Calculated properties

rutile SnO₂ [P4₂/mnm] / LAK / effective mass of electrons: 0.21 mₑ; vs observed: electron mass 0.3 m_e (density-of-states)